According to PBEsol, the (010) surface of Rh2SiGe in Pmc21 (12.9 Å film) has a mean distance to the nearest neighbour of 2.369 Å, a distance between the film's outermost nuclei of 11.78 Å and a shortest distance between two atoms of 2.268 Å.
At the PBEsol level, the (1 0 0) facet of ordered AgCl0.6Br0.4 in Immm (film thickness 7.8 Å) shows a mean distance to the nearest neighbour of 2.615 Å, a distance between the film's outermost nuclei of 6.377 Å and a shortest distance between two atoms of 2.570 Å.
At the PBE level, the (010) surface of HfZrTiN3 in Imm2 (9.0 Å film) shows a mean distance to the nearest neighbour of 2.144 Å, a distance between the film's outermost nuclei of 6.852 Å and a shortest distance between two atoms of 2.054 Å.
At the PBEsol level, the (0 0 1) facet of ordered Mg0.8Zn0.2O in Immm (film thickness 22.4 Å) shows a mean distance to the nearest neighbour of 2.077 Å, a distance between the film's outermost nuclei of 20.81 Å and a shortest distance between two atoms of 1.991 Å.